Relaxed structures from a DFT study of the reaction O-SiH3* + tBuOH → O-SiH2(OtBu)* + H2 (co-reactant's ligand exchange; following O-H* + SiH3(NiPr2) → O-SiH3* + HNiPr2; the grafted Si is bonded to one O of the surface) on α-cristobalite SiO2(101) with 4.9 single silanols per nm²

They can include metastable forms, forms that only their symmetry keeps from distorting, and reference structures, such as a clean host or a free molecule. Many lattices were held, and may come from another functional. Learned potentials proposed many of the starting structures, and made any amorphous part.

A slab (4 C, 26 H, 65 O and 33 Si atoms), relaxed in r2SCAN+rVV10 with the first 40 atoms held:
128
Lattice="12.8567 0 0 -2.0524 12.6918 0 0 0 27.5" pbc="T T F"
H 7.08 2.814 6
H 3.353 5.987 6
H -0.375 9.16 6
H 8.755 12.333 6
H 1.73 0.184 6.474
H 10.859 3.357 6.474
H 7.132 6.53 6.474
H 3.405 9.703 6.474
O 5.86 1.102 7.332
O 2.133 4.275 7.332
O 11.262 7.448 7.332
O 7.535 10.621 7.332
Si 6.589 2.542 7.355
Si 2.862 5.715 7.355
Si -0.866 8.888 7.355
Si 8.264 12.061 7.355
Si 2.254 0.295 7.843
O 9.267 0.518 7.773
Si 11.383 3.467 7.843
O 5.539 3.691 7.773
Si 7.656 6.64 7.843
O 1.812 6.864 7.773
Si 3.929 9.813 7.843
O 10.941 10.037 7.773
O 0 2.816 7.898
O 9.129 5.989 7.898
O 5.402 9.162 7.898
O 1.675 12.335 7.898
Si 5.232 0.017 8.345
O 2.383 1.84 8.29
Si 1.505 3.19 8.345
O 11.512 5.013 8.29
Si 10.634 6.363 8.345
O 7.785 8.186 8.29
Si 6.907 9.536 8.345
O 4.058 11.358 8.29
O 7.806 2.577 8.414
O 4.078 5.75 8.414
O 0.351 8.923 8.414
O 9.481 12.096 8.414
Si 9.108 1.719 8.855
O 10.408 2.677 8.864
Si 5.378 4.892 8.857
O 6.681 5.847 8.865
Si 1.651 8.067 8.854
O 2.955 9.02 8.866
Si 10.777 11.238 8.851
O -0.773 12.189 8.867
O 5.236 0.634 9.84
O 1.521 3.849 9.811
O 10.663 7.007 9.822
O 6.943 10.177 9.82
O 10.545 10.662 10.342
O 8.937 1.15 10.358
O 5.186 4.332 10.363
O 1.453 7.508 10.36
O 0.103 2.153 11.23
Si 0.854 3.589 11.249
O 9.19 5.344 11.223
O 5.456 8.523 11.218
Si 4.595 0.415 11.306
Si 9.979 6.759 11.256
Si 6.253 9.936 11.251
O 1.727 11.702 11.305
O 3.598 1.641 11.643
O -0.188 4.78 11.579
O 8.959 7.966 11.583
O 5.243 11.153 11.56
Si 9.403 1.369 11.897
Si 5.653 4.549 11.902
Si 1.913 7.705 11.901
Si 11.036 10.854 11.873
O 3.392 7.109 12.142
O -0.354 10.212 12.06
O 10.88 0.779 12.166
O 7.126 3.943 12.155
O 9.504 2.938 12.272
O 5.769 6.118 12.279
O 2.015 9.265 12.317
O -1.677 12.415 12.262
O 5.768 0.41 12.419
Si 12.438 1.126 12.383
O 2.025 3.65 12.356
Si 8.675 4.317 12.375
O 11.131 6.772 12.393
Si 4.936 7.498 12.37
O 7.404 9.943 12.389
Si 1.167 10.637 12.388
Si -0.407 5.896 12.735
Si 8.722 9.076 12.741
O 8.348 0.582 12.834
Si 3.326 2.779 12.77
O 0.865 6.892 12.833
O 9.993 10.075 12.838
Si 5.049 12.242 12.751
O 4.609 3.769 12.862
O -0.143 1.816 13.834
O 8.913 5.024 13.83
O 5.153 8.22 13.82
O 1.307 11.311 13.844
H 0.789 1.825 14.116
O -0.757 5.159 14.147
O 8.375 8.332 14.149
H 4.887 10.507 14.148
O 2.883 2.129 14.182
H 9.825 4.984 14.158
H 6.062 8.207 14.156
O 4.871 11.473 14.166
H -0.399 4.273 14.282
H 8.695 7.428 14.259
H 3.44 1.476 14.664
Si 1.621 11.446 15.429
O 4.187 0.305 15.653
H 5.164 2.734 15.866
H 2.646 10.468 15.85
H 6.788 0.819 15.969
H 0.354 11.223 16.159
C 4.686 2.358 16.775
H 3.637 2.661 16.767
C 6.286 0.44 16.861
C 4.822 0.847 16.863
H 4.348 12.047 16.872
H 5.177 2.82 17.634
H 6.783 0.851 17.744
C 4.096 0.309 18.089
H 3.033 0.556 18.051
H 2.152 11.914 18.169
H 4.521 0.748 18.994

A slab (4 C, 26 H, 65 O and 33 Si atoms), relaxed in r2SCAN+rVV10 with the first 40 atoms held:
128
Lattice="12.8567 0 0 -2.0524 12.6918 0 0 0 27.5" pbc="T T F"
H 7.08 2.814 6
H 3.353 5.987 6
H -0.375 9.16 6
H 8.755 12.333 6
H 1.73 0.184 6.474
H 10.859 3.357 6.474
H 7.132 6.53 6.474
H 3.405 9.703 6.474
O 5.86 1.102 7.332
O 2.133 4.275 7.332
O 11.262 7.448 7.332
O 7.535 10.621 7.332
Si 6.589 2.542 7.355
Si 2.862 5.715 7.355
Si -0.866 8.888 7.355
Si 8.264 12.061 7.355
Si 2.254 0.295 7.843
O 9.267 0.518 7.773
Si 11.383 3.467 7.843
O 5.539 3.691 7.773
Si 7.656 6.64 7.843
O 1.812 6.864 7.773
Si 3.929 9.813 7.843
O 10.941 10.037 7.773
O 0 2.816 7.898
O 9.129 5.989 7.898
O 5.402 9.162 7.898
O 1.675 12.335 7.898
Si 5.232 0.017 8.345
O 2.383 1.84 8.29
Si 1.505 3.19 8.345
O 11.512 5.013 8.29
Si 10.634 6.363 8.345
O 7.785 8.186 8.29
Si 6.907 9.536 8.345
O 4.058 11.358 8.29
O 7.806 2.577 8.414
O 4.078 5.75 8.414
O 0.351 8.923 8.414
O 9.481 12.096 8.414
Si 10.776 11.238 8.849
Si 9.109 1.721 8.851
O 10.409 2.678 8.864
Si 5.379 4.892 8.852
O 6.68 5.849 8.865
Si 1.649 8.065 8.855
O 2.953 9.02 8.868
O -0.771 12.187 8.869
O 5.24 0.637 9.833
O 1.547 3.838 9.82
O 10.676 7.015 9.818
O 6.906 10.164 9.834
O 5.2 4.297 10.344
O 10.53 10.67 10.34
O 8.945 1.152 10.353
O 1.444 7.492 10.352
O 0.154 2.123 11.224
O 9.2 5.355 11.206
Si 4.619 0.42 11.303
Si 0.889 3.566 11.261
Si 10 6.762 11.254
O 5.468 8.557 11.332
Si 6.278 9.958 11.307
O 1.801 11.684 11.35
O 3.591 1.625 11.628
O -0.164 4.744 11.595
O 8.989 7.969 11.597
O 5.305 11.195 11.664
Si 9.452 1.389 11.875
Si 5.693 4.532 11.871
Si 1.935 7.663 11.888
Si 11.068 10.839 11.855
O -0.317 10.187 11.967
O 10.919 0.765 12.122
O 7.164 3.914 12.125
O 3.408 7.042 12.085
O 9.577 2.96 12.232
O 5.809 6.102 12.214
O 2.043 9.222 12.309
O -1.63 12.394 12.271
O 5.805 0.493 12.396
Si 12.474 1.1 12.368
O 2.043 3.613 12.394
Si 8.707 4.314 12.352
O 11.158 6.751 12.385
Si 4.937 7.454 12.401
O 7.472 9.964 12.4
Si 1.191 10.587 12.37
Si -0.387 5.872 12.739
O 8.405 0.645 12.848
Si 3.372 2.767 12.76
O 4.649 3.757 12.839
O 0.89 6.859 12.832
Si 8.772 9.077 12.761
O 10.058 10.06 12.849
Si 5.081 12.337 12.793
O -0.142 1.794 13.827
O 8.928 5.008 13.814
O 5.043 8.011 13.915
O 1.237 11.212 13.856
H 0.772 1.766 14.15
H 9.84 4.98 14.144
O 3.034 2.09 14.2
O -0.744 5.143 14.155
H 5.906 8.301 14.233
O 8.456 8.344 14.177
O 4.85 11.679 14.25
H -0.405 4.248 14.279
H 8.691 7.41 14.252
H 3.654 1.423 14.553
H 4.053 12.014 14.698
H 5.457 2.54 15.448
Si 1.442 11.485 15.432
O 4.564 0.062 15.481
H 6.831 1.414 15.482
H 0.151 11.885 16.027
C 6.025 1.85 16.077
H 2.011 10.299 16.103
C 5.128 0.766 16.654
H 3.381 2.033 16.837
H 6.476 2.426 16.888
H 4.66 11.995 16.877
C 3.987 1.369 17.458
C 3.879 12.465 17.479
H 3.341 0.592 17.877
H 3.239 11.683 17.896
H 6.409 0.294 18.312
H 4.393 1.951 18.288

A slab (4 C, 26 H, 65 O and 33 Si atoms), relaxed in r2SCAN+rVV10 with the first 40 atoms held:
128
Lattice="12.8567 0 0 -2.0524 12.6918 0 0 0 27.5" pbc="T T F"
H 7.08 2.814 6
H 3.353 5.987 6
H -0.375 9.16 6
H 8.755 12.333 6
H 1.73 0.184 6.474
H 10.859 3.357 6.474
H 7.132 6.53 6.474
H 3.405 9.703 6.474
O 5.86 1.102 7.332
O 2.133 4.275 7.332
O 11.262 7.448 7.332
O 7.535 10.621 7.332
Si 6.589 2.542 7.355
Si 2.862 5.715 7.355
Si -0.866 8.888 7.355
Si 8.264 12.061 7.355
Si 2.254 0.294 7.843
O 9.266 0.518 7.774
Si 11.383 3.467 7.843
O 5.539 3.691 7.774
Si 7.656 6.64 7.843
O 1.812 6.864 7.774
Si 3.929 9.813 7.843
O 10.942 10.037 7.774
O 0 2.816 7.898
O 9.129 5.989 7.898
O 5.402 9.162 7.898
O 1.675 12.335 7.898
Si 5.232 0.017 8.345
O 2.383 1.84 8.29
Si 1.505 3.19 8.345
O 11.512 5.013 8.29
Si 10.634 6.363 8.345
O 7.785 8.186 8.29
Si 6.907 9.536 8.345
O 4.058 11.358 8.29
O 7.806 2.577 8.414
O 4.078 5.75 8.414
O 0.351 8.923 8.414
O 9.48 12.096 8.414
Si 10.775 11.238 8.85
Si 9.109 1.72 8.853
O 10.409 2.678 8.865
Si 5.378 4.893 8.856
O 6.681 5.848 8.866
Si 1.651 8.066 8.856
O 2.955 9.021 8.867
O -0.773 12.187 8.869
O 5.237 0.624 9.845
O 1.529 3.842 9.817
O 10.665 7.008 9.822
O 6.946 10.178 9.82
O 10.521 10.661 10.336
O 8.939 1.149 10.355
O 5.192 4.332 10.362
O 1.456 7.506 10.361
O 0.119 2.138 11.232
O 9.197 5.34 11.221
O 5.466 8.519 11.219
Si 4.603 0.403 11.314
Si 0.867 3.576 11.258
Si 9.986 6.755 11.257
Si 6.263 9.932 11.254
O 1.733 11.694 11.328
O -0.178 4.764 11.592
O 8.964 7.957 11.591
O 5.253 11.148 11.571
O 3.611 1.633 11.652
Si 9.418 1.369 11.89
Si 5.665 4.548 11.899
Si 1.921 7.697 11.902
Si 11.035 10.839 11.859
O -0.357 10.181 12
O 3.402 7.104 12.138
O 10.892 0.768 12.152
O 7.137 3.936 12.151
O 9.522 2.937 12.265
O 5.783 6.116 12.277
O 2.018 9.255 12.325
O -1.664 12.397 12.258
O 5.779 0.397 12.424
Si 12.45 1.107 12.379
O 2.032 3.63 12.373
Si 8.686 4.312 12.373
O 11.142 6.764 12.391
Si 4.946 7.494 12.369
O 7.415 9.941 12.39
Si 1.148 10.614 12.384
Si -0.398 5.889 12.739
Si 8.729 9.07 12.746
O 8.362 0.592 12.831
Si 3.345 2.772 12.779
O 0.878 6.879 12.834
O 10.003 10.064 12.84
Si 5.07 12.245 12.755
O 4.619 3.773 12.859
O -0.143 1.79 13.836
O 8.921 5.012 13.83
O 5.159 8.213 13.821
O 1.195 11.257 13.86
H 0.782 1.784 14.135
O 2.949 2.119 14.204
H 9.833 4.974 14.157
O -0.754 5.165 14.157
H 6.068 8.199 14.159
O 8.378 8.332 14.156
H 4.912 10.526 14.172
O 4.93 11.492 14.184
H -0.375 4.291 14.314
H 8.705 7.431 14.274
H 3.519 1.419 14.607
H 6.817 1.359 15.241
H 5.537 2.591 15.235
O 4.412 0.241 15.445
Si 1.783 11.395 15.369
H 2.819 10.373 15.608
C 6.089 1.886 15.861
H 0.664 11.225 16.323
C 5.146 0.9 16.532
H 6.632 2.457 16.619
H 4.569 12.021 16.686
H 3.562 2.348 16.813
C 3.871 12.558 17.331
C 4.12 1.615 17.4
H 3.414 0.901 17.832
H 3.2 11.84 17.815
H 6.49 0.367 18.119
H 4.623 2.139 18.218

A slab (4 C, 26 H, 65 O and 33 Si atoms), relaxed in r2SCAN+rVV10 with the first 40 atoms held:
128
Lattice="12.8567 0 0 -2.0524 12.6918 0 0 0 27.5" pbc="T T F"
H 7.08 2.814 6
H 3.353 5.987 6
H -0.375 9.16 6
H 8.755 12.333 6
H 1.73 0.184 6.474
H 10.859 3.357 6.474
H 7.132 6.53 6.474
H 3.405 9.703 6.474
O 5.86 1.102 7.332
O 2.133 4.275 7.332
O 11.262 7.448 7.332
O 7.535 10.621 7.332
Si 6.589 2.542 7.355
Si 2.862 5.715 7.355
Si -0.866 8.888 7.355
Si 8.264 12.061 7.355
Si 2.254 0.295 7.843
O 9.267 0.518 7.773
Si 11.383 3.467 7.843
O 5.539 3.691 7.773
Si 7.656 6.64 7.843
O 1.812 6.864 7.773
Si 3.929 9.813 7.843
O 10.941 10.037 7.773
O 0 2.816 7.898
O 9.129 5.989 7.898
O 5.402 9.162 7.898
O 1.675 12.335 7.898
Si 5.232 0.017 8.345
O 2.383 1.84 8.29
Si 1.505 3.19 8.345
O 11.512 5.013 8.29
Si 10.634 6.363 8.345
O 7.785 8.186 8.29
Si 6.907 9.536 8.345
O 4.058 11.358 8.29
O 7.806 2.577 8.414
O 4.078 5.75 8.414
O 0.351 8.923 8.414
O 9.481 12.096 8.414
Si 10.775 11.238 8.85
Si 9.108 1.72 8.853
O 10.408 2.678 8.865
Si 5.379 4.893 8.855
O 6.682 5.848 8.865
Si 1.651 8.066 8.855
O 2.954 9.021 8.867
O -0.773 12.187 8.868
O 5.236 0.623 9.845
O 1.528 3.841 9.817
O 10.666 7.007 9.822
O 6.947 10.178 9.82
O 10.527 10.661 10.337
O 8.936 1.152 10.356
O 5.192 4.333 10.362
O 1.455 7.506 10.36
O 0.121 2.135 11.23
O 9.205 5.333 11.22
O 5.465 8.516 11.213
Si 4.603 0.402 11.314
Si 0.868 3.574 11.258
Si 9.989 6.751 11.257
Si 6.262 9.928 11.252
O 1.732 11.692 11.328
O -0.178 4.76 11.593
O 8.963 7.95 11.59
O 5.252 11.143 11.57
O 3.613 1.632 11.654
Si 9.415 1.367 11.891
Si 5.665 4.549 11.898
Si 1.919 7.696 11.902
Si 11.034 10.838 11.863
O -0.357 10.183 12.013
O 10.891 0.767 12.147
O 7.138 3.938 12.148
O 3.401 7.102 12.135
O 9.518 2.933 12.275
O 5.782 6.117 12.278
O 2.017 9.253 12.327
O -1.667 12.396 12.264
O 5.78 0.394 12.423
Si 12.448 1.107 12.378
O 2.033 3.628 12.373
Si 8.687 4.31 12.374
O 11.144 6.762 12.391
Si 4.944 7.494 12.366
O 7.413 9.933 12.389
Si 1.15 10.615 12.388
Si -0.398 5.885 12.74
Si 8.728 9.063 12.746
O 8.363 0.583 12.831
Si 3.347 2.772 12.78
O 0.878 6.876 12.834
O 10 10.06 12.838
Si 5.069 12.239 12.754
O 4.62 3.774 12.858
O -0.149 1.796 13.833
O 8.92 5.018 13.829
O 5.157 8.218 13.816
O 1.212 11.262 13.861
H 0.773 1.785 14.139
O 2.954 2.122 14.207
H 9.83 4.979 14.159
O -0.753 5.159 14.157
H 6.065 8.203 14.155
O 8.38 8.324 14.155
H 4.908 10.515 14.164
O 4.924 11.481 14.18
H -0.389 4.277 14.301
H 8.693 7.417 14.263
H 3.528 1.428 14.613
H 6.873 1.296 15.237
H 5.622 2.557 15.186
O 4.427 0.251 15.448
Si 1.784 11.411 15.375
H 2.808 10.381 15.637
C 6.151 1.856 15.836
H 0.651 11.26 16.315
C 5.178 0.91 16.522
H 6.701 2.433 16.583
H 4.55 11.987 16.709
H 3.639 2.41 16.774
C 3.873 12.562 17.343
C 4.174 1.672 17.375
H 3.446 0.989 17.818
H 3.18 11.879 17.846
H 6.513 0.371 18.116
H 4.691 2.195 18.184
